Computed values

tetragonal Ca5Y3Te8 (P4/mmm) / r2SCAN+rVV10 / volume 30.6 Å³ per atom